Calculated properties

When a GaS monolayer on a polar α-In₂Se₃ monolayer (commensurate 2×2/√3×√3 heterobilayer, twist angle 30°, strain applied to the polar layer, whose dipole points away from GaS on its 6-fold coordinated face) is calculated with r²SCAN+rVV10 (remark: not checked against measurements), the interlayer cohesive energy is 12.12 meV Å⁻², the interlayer spacing d (between the facing atomic planes) is 3.440 Å, the vacuum-to-vacuum electrostatic potential step (top minus bottom) is -1.208 V and the transferred electron density Δn from the polar layer to GaS is -2.25 ×10¹² cm⁻².
When Mo(110) + 0.5 ML O (2×1, 3-fold hollow) + 10.7 Cl(ads) per nm² (1.12 nm² supercell) is calculated with r²SCAN+rVV10 (remark: a rebuilt layer, which a real surface needn't reach), the no. of broken back bonds (whole cell) is 10.
When an O atom (bonded to 4 In at 2.10 to 2.30 Å) in amorphous oxide with a metal composition of In:Ga:Zn = 10:1:1 (quenched structure 3, no defects) is calculated with DFT-r2SCAN (remark: such values missed their lab check; a learned potential made the glass), the C_Q(¹⁷O) is 2.56 MHz and the EFG asymmetry parameter η is 0.42.
We ran DFT-r2SCAN on Ge_i in amorphous InGaZnO₄ (charge state +4, ground-state site in each structural model, averaged over models) (remark: this method missed its lab check; a learned potential made the glass) and found that its distance between Ge and the closest atom is 1.75 Å.
When titanium on a lattice site in diamond cubic Si (space group Fd3̄m, no. 227) (charge -1, spin 1/2, about D2d symmetry, nucleus: Ti with 4 Si at 2.50 Å, part of the defect and with the most spin) is calculated with DFT-HSE06 (remark: sensitive to the k-mesh), the atomic spin population (Voronoi partitioning) is 0.903 electrons, the net s-electron spin within the atom's projector augmented-wave sphere is 0.010 electrons, the l = 1 component of the spin population in the atom's PAW sphere is 0.003 electrons and the d-orbital spin population in the atom's PAW sphere is 0.754 electrons.
When an O vacancy (charge +1; the missing O was bonded to 3 Ga; nearest metals Ga at 1.7 Å, Ga at 1.7 Å, Zn at 3.1 Å, Ga at 3.3 Å and Zn at 3.3 Å) in amorphous oxide with a metal composition of In:Ga:Zn = 1:3:2 is calculated with DFT-r2SCAN (remark: not checked against measurements; a learned potential made the glass; this form is never the stable one in HSE06), the standard deviation of the complete electron paramagnetic resonance line shape from hyperfine coupling to indium, gallium and hydrogen nuclei is 79.0 mT, the standard deviation σ of the entire In, Ga and H hyperfine pattern in ESR after removing the nucleus with the largest contribution is 12.1 mT and the spin delocalization (participation ratio, fraction of the ~170-atom cell) is 0.040.
When an O atom (of a hydroxyl; neighbours Zn at 2.07 Å (which has 4 O), In at 2.22 Å (5 O); H at 0.998 Å; 1.0 Å from the defect) at interstitial H (charge +1; as a hydroxyl; nearest metals Zn at 2.5 Å, In at 2.6 Å, Ga at 2.7 Å, In at 2.8 Å and Zn at 2.9 Å) in amorphous oxide with a metal composition of In:Ga:Zn = 1:1:4 is calculated with r²SCAN ΔSCF (remark: a learned potential made the glass; without the cell's charged background, about 0.2 eV higher per unit of positive charge), the EB(O 1s) − ⟨EB(O 1s, defect-free film)⟩ is 0.24 eV.
We ran DFT (LDA) on Ga/Lu co-substituted wurtzite AlN with cation-site fractions of 8.33% Ga and 8.33% Lu (stress-free, Al₄₀Ga₄Lu₄N₄₈ SQS supercell, one configuration, monodomain) (remark: not checked against measurements) and found that its elastic constant C11 is 355 GPa, its elastic constant C12 is 143 GPa, its elastic constant C13 is 120 GPa, its elastic constant C33 is 328 GPa and its elastic constant C44 is 102 GPa.
We ran CCSD(T)//ωB97X-D3(BJ) on the gas-phase dissociative ionization e⁻ + Zr(OMe)2 → Zr(OMe) + OCH3⁺ (rearranged) + 2 e⁻ (remark: not checked against measurements; a ground state's spin is unsure) and found that its 0 K thermochemical threshold energy is 12.06 eV.
We ran r²SCAN+rVV10 on Sr-site-substituted SrTiO₃ in the perovskite structure (4 Ca per 8 f.u.) (single SQS, (111) film under 0% biaxial strain, space group P1) (remark: not checked against measurements) and found that its ½(σ11 + σ22) in the film plane (positive when tensile) is 0.3 GPa.
We ran DFT-PBEsol on Co solute at the (112̄4)[11̄00] STGB in hcp Ru (sitting substitutionally on Ru positions, solute excess counted as 1.55 solute atoms per nm²) (remark: the functionals differ on the solute's moment) and found that its magnetic moment of the Co impurity is 0.00 μB.
We ran r²SCAN+rVV10 on the band of the Si-H stretch of SiH3 bonded to Si (the lower in wavenumber of 2 such; one mode per cell) at the reacting site after the step Si2H6(g) → Si2H5* + H* (at neighbouring atoms of two dimers in one row (bare Ge and bare Ge)) on clean (2 × 1) Ge(001) surface (2.6 nm² surface cell) (remark: the product may have lower forms) and found that its ω_harm is 2137 cm^-1, its anharmonic wavenumber estimated from a Morse potential is 2052 cm^-1 and its vibrational wavenumber in the harmonic approximation with hydrogen exchanged for deuterium is 1531 cm^-1.
We ran DFT-r2SCAN on a Zn atom (bonded to 4 O; 2.59 Å from the defect) at interstitial H (charge +1; as a hydroxyl; nearest metals Ga at 2.4 Å, Zn at 2.5 Å, Zn at 2.6 Å, Zn at 2.8 Å and Ga at 2.9 Å) in amorphous oxide with a metal composition of In:Ga:Zn = 1:1:2 (remark: such values missed their lab check; a learned potential made the glass) and found that its C_Q (e²qQ/h) of ⁶⁷Zn is -18.0 MHz and its EFG asymmetry parameter η is 0.50.
When the reaction CH₂CHCH₂* + O* → CH₂CHCH* + OH* on the Co(0001) surface is calculated with r²SCAN+rVV10//rev-vdW-DF2 (remark: not checked against measurements), the ΔE of reaction with adsorbates at infinite separation is 0.22 eV.
We ran DFT-HSE06 on V_O with added H near the a-Al₂O₃/a-InGaZn₄O₇ interface (a-Al₂O₃ side of interface 1, d = 1.9 Å) (remark: one site in one model) and found that its spin-only total magnetic moment of the supercell, charge state +1 is 0.00 μB, its distance from the H atom to its nearest bonded neighbor, Al, in the +1 charge state is 1.723 Å and its IAO charge of the H atom, charge state +1 is -0.28 e.
We ran LAK on r²SCAN geometries on an O atom (bonded to 2 In and 2 Zn; 3.09 Å from the defect) at an O vacancy holding one H (charge -1; as H on metal; the missing O was bonded to 2 In, 1 Ga and 1 Zn; nearest metals Ga at 2.0 Å, In at 2.2 Å, In at 2.2 Å, Zn at 2.3 Å and In at 3.4 Å) in amorphous oxide with a metal composition of In:Ga:Zn = 5:1:3 (remark: such values missed their lab check; a learned potential made the glass; it may ionize in a larger cell; metals trap two of the electrons, and in HSE06 such forms are almost never as stable as charge +1) and found that its C_Q(¹⁷O) is 1.05 MHz.